| formula | symmetry | system | method | remark | result |
|---|---|---|---|---|---|
| gaseous In(NCO)2⁺ | - | singlet, cation of: bis(isocyanato)indium | ωB97X-D3(BJ) | - | ZPVE 0.728 eV; lowest harmonic vibrational wavenumber 26 cm^-1; highest vibrational frequency in the harmonic approximation 2378 cm^-1 |
| the gas-phase ion-pair formation e⁻ + InMe(vinyl) → In(vinyl)⁺ + CH3⁻ + e⁻ | - | - | B2GP-PLYP-D3(BJ)//ωB97X-D3(BJ) | not checked against measurements | thermodynamic threshold energy at 0 K 8.49 eV |
| *BH3 → *BH2 + *H over Mo(110) | - | - | r²SCAN+rVV10//rev-vdW-DF2 | not checked against measurements | ΔEr (each adsorbed species calculated separately) -0.29 eV |
| beta-gallium oxide | C2/m | In substituting for Ga next to an interstitial H atom, charge +1, at a 6-fold site of Ga, C1 symmetry, local vibrational mode: the 3rd highest of 3, a bend or wag of H across its bond to O | DFT (r2SCAN) | may lie within the host's longitudinal optical band | harmonic frequency ω 839 cm^-1; harmonic mode frequency ω (80-site supercell, Brillouin zone sampled at one point) 848 cm^-1; harmonic vibrational frequency with ¹⁸O substituted for ¹⁶O at an O site 1.00 Å from the defect H atom 834 cm^-1 |
| 4H-silicon carbide | - | Be substituting for Si next to an interstitial H atom, 4H polytype, charge -1, nearly C3v symmetry, local vibrational mode: the 3rd highest of 4, in a phonon gap | DFT (r2SCAN) | - | mode KE fraction on one C (1.07 Å from defect H) 0.48; fractional contribution of the defect's beryllium atom to the kinetic energy of the mode 0.09; squared amplitude of the normalized mass-weighted eigenvector on a nearby Si atom (larger value of 2 such atoms) 0.08; fractional contribution of the defect's hydrogen atom to the kinetic energy of the mode 0.05; squared amplitude of the normalized mass-weighted eigenvector on a nearby Si atom (smaller value of 2 such atoms) 0.03 |
| amorphous SiO2 with 4.1 OH per nm² | - | reaction WF6 → WF5* + F* at a full inhibitor layer of (dimethylamino)trimethylsilane (bound by SiMe3(NMe2) + H* → SiC3H9* + C2H7N; 2.8 per nm²), 1.45 nm² cell, gas at 10 Pa | transition-state theory on optB88-vdW//r²SCAN+rVV10 | not checked against measurements; from a constrained structure, not a true saddle; includes a rearrangement of the surface; one patch of a glass that a learned potential made; the product can fall back, so it assumes a further step that takes 1 s; the slab has a lower form; with estimated vibrations | log10(net TOF / s⁻¹) at 250 °C, without competing reactions -19.0; log10(net TOF / s⁻¹) at 400 °C, without competing reactions -17.9; log10(net TOF / s⁻¹) at 550 °C, without competing reactions -17.3 |
| beta-Si3N4 | P63/m | Ce on Si's site | hybrid DFT (HSE06) | a charge may not be stable; the carriers may be the host's own; not checked against measurements | lowest charge state that is stable -3 e |
| shorted thin-film capacitor of wurtzite-structured GaN(0001) with N-terminated HfN(111) as top and bottom electrodes | - | NaCl-type HfN strained onto a film of 8 cation planes, sharp-interface monodomain model, first plane at the tail of the polarization vector | r²SCAN+rVV10 | not checked against measurements; an electrode reconstructed | mean Bader charge per cation in cation plane 7 1.62 e; mean Bader charge per cation in cation plane 8 1.63 e |